Computed values

At the r2SCAN meta-GGA level, ScBC (P63/mmc) shows an elastic shear modulus of 225 GPa and a Young's modulus (Y) of 510 GPa. According to r2SCAN meta-GGA, Ca₂Au₃As (Cmce) has an elastic shear modulus of 21 GPa and a Young's modulus (Y) of 57 GPa. At the r2SCAN meta-GGA level, D03 TaW₃ shows an elastic shear modulus of 128 GPa and a Young's modulus (Y) of 335 GPa. According to r2SCAN meta-GGA, Tl₂Nb₃S₆ (R32) has an elastic shear modulus of 34 GPa and a Young's modulus (Y) of 84 GPa. At the r2SCAN+rVV10 level, Rb₂UO₄ (I4/mmm) shows an elastic shear modulus of 27 GPa and a Young's modulus (Y) of 70 GPa. According to r2SCAN meta-GGA, TaRuPd2 (P4/mmm) has an elastic shear modulus of 122 GPa and a Young's modulus (Y) of 314 GPa. At the r2SCAN meta-GGA level, Sc3Ni2In4 (P-6) shows an elastic shear modulus of 56 GPa and a Young's modulus (Y) of 140 GPa. At the r2SCAN meta-GGA level, Hf₂SiC (P6₃/mmc) shows an elastic shear modulus of 113 GPa and a Young's modulus (Y) of 279 GPa. According to r2SCAN meta-GGA, Pb3ZrTi2O9 (Pmm2) has an elastic shear modulus of 44 GPa and a Young's modulus (Y) of 113 GPa. At the r2SCAN meta-GGA level, Gd₄Co₃Ga₁₆ (P4/mmm) shows an elastic shear modulus of 66 GPa and a Young's modulus (Y) of 161 GPa. According to r2SCAN meta-GGA, Y₄Zn₃Al (Pmmm) has an elastic shear modulus of 42 GPa and a Young's modulus (Y) of 103 GPa. According to r2SCAN meta-GGA, Li3V5O8 (R-3m) has an elastic shear modulus of 88 GPa and a Young's modulus (Y) of 222 GPa. According to r2SCAN meta-GGA, Fe₆Sn₂₃ (Fm3̄m) has an elastic shear modulus of 24 GPa and a Young's modulus (Y) of 63 GPa. According to r2SCAN meta-GGA, Ta2Si (I4/mcm) has an elastic shear modulus of 124 GPa and a Young's modulus (Y) of 315 GPa. At the r2SCAN meta-GGA level, Y₂Ta₃Ge₄ (P2₁/c) shows an elastic shear modulus of 93 GPa and a Young's modulus (Y) of 231 GPa. At the r2SCAN+rVV10 level, MgPdIn₃ (C2/m) shows an elastic shear modulus of 20 GPa and a Young's modulus (Y) of 54 GPa. According to r2SCAN meta-GGA, YCu₄Ge₂ (P4₂/mnm) has an elastic shear modulus of 42 GPa and a Young's modulus (Y) of 113 GPa. At the r2SCAN meta-GGA level, TmYO₂(O₂) (Cm) shows an elastic shear modulus of 62 GPa and a Young's modulus (Y) of 165 GPa. At the r2SCAN+U level, CaV3O5 (P21/m) shows an elastic shear modulus of 90 GPa and a Young's modulus (Y) of 230 GPa. According to r2SCAN meta-GGA, IrGa₂ (Fm3̄m) has an elastic shear modulus of 29 GPa and a Young's modulus (Y) of 82 GPa. According to r2SCAN+rVV10, Lu₂Hf₂O₇ pyrochlore has an elastic shear modulus of 104 GPa and a Young's modulus (Y) of 265 GPa. According to DFT (PBEsol), Sr₃MgZr₄(AsO₄)₈ (Cm) has an elastic shear modulus of 27 GPa and a Young's modulus (Y) of 70 GPa. At the r2SCAN meta-GGA level, AcSnO (P4/nmm) shows an elastic shear modulus of 21 GPa and a Young's modulus (Y) of 57 GPa. At the r2SCAN meta-GGA level, Ba₂ZnTeO₆ (C2/m) shows an elastic shear modulus of 52 GPa and a Young's modulus (Y) of 136 GPa.